Q: What does PBEsol give for neutral Hᵢ in ordered AlAs₀.₇₅Sb₀.₂₅ (I2₁2₁2₁) (32-atom cell, from the pure elements) (remark: doubtful)?
A: The defect formation enthalpy ΔH_f is 1.61 eV.

Q: What does PBEsol give for neutral Cuᵢ in Ba₃SiO (Pnma) (40-atom cell, from the pure elements) (remark: doubtful: a label or description may not fit the structure that was computed)?
A: The defect formation enthalpy ΔH_f is 0.76 eV.

Task: estimate the r2SCAN result for neutral V_In (site 1 of 3) in In₅GaP₄Sb₂ (C222) (24-atom cell, from the pure elements) (remark: doubtful).
Answer: defect formation enthalpy ΔH_f 2.77 eV

Task: estimate the r2SCAN result for neutral V_Ga (site 3 of 4) in Ga₉NAs₈ (P31m) (36-atom cell, from the pure elements) (remark: doubtful).
Answer: defect formation enthalpy ΔH_f 3.45 eV

Task: estimate the r2SCAN result for neutral V_Pd in Ca-Pd-Al compound Ca₃Pd₄Al₄ (I4̄2m) (33-atom cell, from the pure elements).
Answer: defect formation enthalpy ΔH_f 2.00 eV

Task: estimate the N12 result for neutral Ag_Cr in silver chromium titanium sulfide AgCrTiS₄ (I2₁2₁2₁) (28-atom cell, from the pure elements) (remark: doubtful: it includes the strain energy of another functional's geometry).
Answer: defect formation enthalpy ΔH_f 2.47 eV

Q: What does MS-PBEl give for neutral V_Mg (next to 1 Ga, 10 Mg and 1 Sn) in Mg-Ga-Sn compound Mg₁₄GaSn (P6̄m2) (32-atom cell, from the pure elements) (remark: doubtful: it includes the strain energy of another functional's geometry)?
A: The defect formation enthalpy ΔH_f is 0.73 eV.

Q: What does PBEsol give for neutral V_S (next to 3 Be and 1 Zn) in Be₂Zn₃S₃Se₂ (R3m) (40-atom cell, from the pure elements)?
A: The defect formation enthalpy ΔH_f is 4.43 eV.